Compound, Symmetry, Method, Remark, Result
MgO(100) [Fm-3m] on top of HfSiO4(110) [I41/amd], -, r²SCAN+rVV10, -, work of separation 0.892 J m⁻²; shortest film–substrate distance 2.08 angstrom; interfacial dipole shift -1.29 eV
PtCoO2(01-12) [R-3m] deposited on MoO3(100) [Pnma], -, r²SCAN+rVV10 with HSE06 band edges, this method failed a lab check: a barrier's change between two metals on one substrate, ΦBn 0.257 eV; ΦBp 2.95 eV
Ti6O(0001) [P-31c] deposited on GaSb(111)A [F-43m], -, r²SCAN+rVV10 with HSE06 band edges, this method failed a lab check: a barrier's change between two metals on one substrate, ΦBn 0.247 eV; ΦBp 0.368 eV
F-43m AlAs(111)A on P63mc CdS(10-10), -, r²SCAN+rVV10 with HSE06 band edges, -, valence-band edge of AlAs above that of CdS 1.23 eV; conduction-band edge of AlAs above that of CdS 1.02 eV
2D heterostructure ZrSe2/WS2, -, r²SCAN+rVV10, -, areal binding energy 15.8 meV Å⁻²; vdW gap width 3.40 angstrom; dipole-induced potential step at the interface 0.0583 eV
"GdScO3(100) [Pnma]/BaTiO3(110) [P4mm], lattice match 2", -, r²SCAN+rVV10 with HSE06 band edges, 4f levels left out, valence-band edge of GdScO3 above that of BaTiO3 -0.199 eV; conduction-band edge of GdScO3 above that of BaTiO3 2.80 eV
KMgF3(100) [Pm-3m]/Bi2TeO6(010) [Cmce], -, r²SCAN+rVV10 with HSE06 band edges, -, valence-band edge of KMgF3 above that of Bi2TeO6 -2.15 eV; conduction-band edge of KMgF3 above that of Bi2TeO6 4.68 eV
NaMgF3(010) [Pnma]/La4Ti3O12(10-14) [R-3], -, r²SCAN+rVV10 with HSE06 band edges, -, valence-band edge of NaMgF3 above that of La4Ti3O12 -3.16 eV; conduction-band edge of NaMgF3 above that of La4Ti3O12 1.96 eV
In(001) [I4/mmm] on top of BaBr2(100) [Pnma], -, r²SCAN+rVV10, -, shortest film–substrate distance 3.06 angstrom; interfacial dipole shift -0.229 eV
Co1 Re4 V3, Im-3m, DFT (r2SCAN), -, total magnetic moment per atom 0.29 μB per atom
LiF(100) [Fm-3m]/Sr3Sn2O7(100) [Cmcm], -, r²SCAN+rVV10 with HSE06 band edges, -, valence-band edge of LiF above that of Sr3Sn2O7 -3.64 eV; conduction-band edge of LiF above that of Sr3Sn2O7 4.07 eV
"P63mc ZnO(11-20) on C2/m As2Te3(001), fit 2", -, r²SCAN+rVV10, -, work of separation 0.525 J m⁻²; shortest film–substrate distance 1.89 angstrom; interfacial dipole shift 0.490 eV